Calculated properties

r2SCAN predicts that Al6Ni5Ru(0 1 0) surface (Cmmm) (12.3 Å slab) has a work function of 4.9 eV.

HSE06 predicts that LaCa5N4(1 0 0) surface (C2/m) (15.2 Å slab) has a work function of 3.1 eV.

PBEsol gives AlZn3Y4(10-10) surface (R-3m) (4.3 Å slab) a work function of 3.3 eV.

LDA predicts that Pd2Pt7(0001) surface (P-31m) (6.8 Å slab) has a work function of 6.1 eV.

HSE03 predicts that W4Nb(1 0 0) surface (C2/m) (6.5 Å slab) has a work function of 4.3 eV.

HSE12s predicts that Sc6C2Bi3(1 0 1) surface (I4/mmm) (13.0 Å slab) has a work function of 3.1 eV.

PBEsol predicts that the (10-10) surface of Cu3Ge (P63/mmc) (13.6 Å film) has a work function of 4.7 eV. Experimentally, Cu3Ge (Pmmn) has a work function of 4.47 eV (epitaxial film on sapphire, average value, Kelvin probe force microscopy).

HSE06 predicts that the (010) surface of Nb3WMo6 (P21/m) (9.0 Å film) has a work function of 4.5 eV.

r2SCAN+SOC predicts that TiTa2SiC4(11-20) surface (P3m1) (6.5 Å slab) has a work function of 3.8 eV.

r2SCAN predicts that the (11-20) surface of TaCu2 (P6/mmm) (4.2 Å film) has a work function of 4.7 eV.

r2SCAN predicts that Al3Ga8(1 0 0) surface (C2/m) (8.5 Å slab) (remark: doubtful: the cells may differ in a second way, such as a distortion that only some of them made, so their differences needn't come from the stated change) has a work function of 4.4 eV.

r2SCAN+SOC gives AuZr2B2(1 1 0) surface (Cmmm) (9.1 Å slab) a work function of 3.3 eV.

HISS predicts that Au6Zr2Sc(0 1 0) surface (C2/m) (23.0 Å slab) has a work function of 4.6 eV.

r2SCAN predicts that a neutral Pd-on-Ni antisite (Pd_Ni) in a sheet of NiPdTaTe3 (supercell of 36 atoms) has a work function of 4.7 eV.

HSE06 gives La3GeS2(0 1 0) surface (Immm) (8.9 Å slab) a work function of 2.7 eV.

MVS gives Ir4LaGe6(0 0 1) surface (I-42m) (13.4 Å slab) a work function of 4.9 eV.